Simulation summary

Formula; Space group; System; Theory; Result
Cs3RbK2Bi2; P3m1; neutral F interstitial, 32-atom cell, from the pure elements; PET-MAD-S 1.6 (machine-learned potential); E_form -5.12 eV
(001)-oriented PtNbGe surface; Pnma; film thickness 15.0 Å; optB88-vdW; E_vac − EF 4.62 eV
Pd2Sr3As3; Cmcm; -; DFT (PBEsol); "D(E) averaged from about 0.4 eV below to about 0.4 eV above EF 0.357 states/eV per atom; Hill-averaged shear modulus GH 32.20 GPa; Hill Young's modulus EH 81.39 GPa; Poisson's ratio from the Hill-averaged bulk and shear moduli 0.264; longitudinal acoustic velocity (polycrystalline average) 4.063 km/s; aggregate shear-wave velocity VS 2.302 km/s"
MoIr7; Fm-3m; Co substituting for Ir (next to 12 Ir), 1 in 28; r2SCAN meta-GGA; "D(E) averaged from about 0.4 eV below to about 0.4 eV above EF 0.760 states/eV per atom; spin polarization around the Fermi energy -0.92 %"